Computed values

1. HF adsorbed on Ru/Si-terminated CsCl-type RuSi(110) precovered with 14.4 F per nm², 0.97 nm² cell: RPBE//rev-vdW-DF2 (remark: the same calculation in rev-vdW-DF2 missed its lab check on clean surfaces; the surface itself rearranges; the layer rearranges into a lower form than its reference; an adsorbed state may be short-lived; the layer has a lower arrangement that the search missed; the search may have missed a lower arrangement of the layer; may include a further rebuilding of the surface; the layer is metastable) ΔE<sub>ads</sub> (negative for stable adsorption) 0.28 eV
2. gas-phase dissociation SiBr(OMe)3 → Si(OMe)3 + Br: CCSD(T)//ωB97X-D3(BJ) (remark: not checked against measurements) D_0 4.42 eV
3. ZnTe (zinc telluride) (F-43m), complex formed by N incorporated on the Te sublattice and a Te monovacancy, charge +1, Cs symmetry, local vibrational mode: the 4th highest of 6 found about its light atoms, mostly of atoms other than the defect's N: r2SCAN (remark: the structure may be metastable in r2SCAN; further local modes may be missing) harmonic wavenumber ν̃ 240 1/cm
4. (Zn, W) co-doped rutile TiO<sub>2</sub> with 1 Zn and 1 W on Ti sites in 16 formula units, lowest arrangement found, stress-free, space group Fmm2: LDA (remark: not checked against measurements) theoretical energy band gap 1.91 eV